DFT results

Within r2SCAN meta-GGA, the point defect V_{Ti}⁰ in orthorhombic Pt5 Ru1 Ti2 [Pbam] (32-site supercell, all Δμ = 0 relative to the elemental phases) is found to have an E_form of 4.06 eV.
Within r2SCAN meta-GGA, the point defect Vac_{Ni}⁰ (next to 7 Si and 1 V) in trigonal Co1 Ni2 Si4 V2 [P3m1] (36-site supercell, all Δμ = 0 relative to the elemental phases) (remark: doubtful: it includes the strain energy of another functional's geometry) is found to have an E_form of 2.96 eV.
Within HSE06 hybrid DFT, the point defect V_{Ni}⁰ (4-fold site) in tetragonal Ni3 Pt1 Si4 Zr2 [P-4m2] (40-site supercell, all Δμ = 0 relative to the elemental phases) (remark: doubtful: it includes the strain energy of another functional's geometry) is found to have an E_form of 1.39 eV.
Within vdW-DF-cx, a neutral Zn vacancy (site 5 of 6) in MgZn6Te7 [R3m] (42-atom cell, from the pure elements) (remark: doubtful: it includes the strain energy of another functional's geometry) is found to have an E_form of 1.88 eV.
Within r²SCAN+D3(BJ)-ATM, the point defect V_{Ga}⁰ (4-fold site) in tetragonal Ga2 Y1 Zn2 [P4/nmm] (30-site supercell, all Δμ = 0 relative to the elemental phases) is found to have an E_form of 1.28 eV.
Within DFT (PBEsol), a neutral Ti vacancy in Hf5ZrTi2N4 [P1] (36-atom cell, from the pure elements) is found to have an E_form of 3.97 eV.
Within DFT (PBEsol), the point defect V_{In}⁰ in hexagonal In1 N2 Sb1 Ti4 [P-6m2] (32-site supercell, all Δμ = 0 relative to the elemental phases) is found to have an E_form of 2.16 eV.
The point defect V_{Pd}⁰ in rhombohedral As1 Ba2 Pd6 Si1 [R-3m] (30-site supercell, all Δμ = 0 relative to the elemental phases) was studied in PET-OMat-S (machine-learned potential), where its E_form equals 0.88 eV.